First-principles data

SiH<sub>3</sub>(NiPr<sub>2</sub>) on clean Cu(111), adsorbed as the whole molecule, 1.14 per square nanometre by r2SCAN+rVV10 (remark: at best metastable, as a reacted form is lower in r2SCAN+rVV10) => shortest Si-Cu bond length between adsorbate and surface 2.34 angstrom, shortest H-Cu bond length between adsorbate and surface 1.61 angstrom, largest Δd(Si-H) on adsorption 0.181 angstrom, largest Δd(Si-N) on adsorption 0.028 angstrom, largest Δd(C-N) on adsorption 0.015 angstrom